DFT results

intermetallic Lu3Zr (Pm-3m, No. 221); DFT (PBEsol); bulk modulus B_0: 59 GPa
intermetallic TaCoNiCu (Pmmm, No. 47); DFT (PBEsol); bulk modulus B_0: 230 GPa
Sr2ScAuO6 (strontium scandium gold oxide) (Fm-3m, No. 225); MACE-MPA-0 (machine-learned potential); bulk modulus B_0: 140 GPa
Mo2CuRuNi2Ga2 (C222, No. 21); r2SCAN meta-GGA; bulk modulus B_0: 216 GPa
Mg2Cd2SeTe3 (Fmm2); optPBE-vdW; bulk modulus B_0: 37 GPa
ordered Hf0.5Zr0.5TaSi (I4mm, No. 107); HSE06 hybrid DFT; bulk modulus B_0: 171 GPa
intermetallic PdNi2In (P4/mmm, No. 123); MACE-MPA-0 (machine-learned potential); bulk modulus B_0: 139 GPa
intermetallic HfMnFe6Al4 (C2/m, No. 12); DFT (PBEsol); bulk modulus B_0: 193 GPa
InGaAl2N4 (Amm2); DFT (PBEsol); bulk modulus B_0: 178 GPa
Ta5NbTe6 (tantalum niobium telluride) (P-62m, No. 189); DFT (PBEsol); bulk modulus B_0: 140 GPa
ZrIrCoAl (F-43m); PET-OMat-S (machine-learned potential); bulk modulus B_0: 181 GPa
Y2In2S (yttrium indium sulfide) (R-3m, No. 166); DFT (PBEsol); bulk modulus B_0: 61 GPa
Cs2Rb2OAt2 (I4/mmm, No. 139); DFT (PBEsol); bulk modulus B_0: 11 GPa
LiCa2NS (P4/mmm, No. 123); DFT (PBEsol); bulk modulus B_0: 68 GPa
intermetallic Ta4Nb2V (Cmmm, No. 65); PET-OMAD-S (machine-learned potential); bulk modulus B_0: 175 GPa
Sr3Ag2Cu2P4 (P-3m1); PET-OMat-S (machine-learned potential); bulk modulus B_0: 60 GPa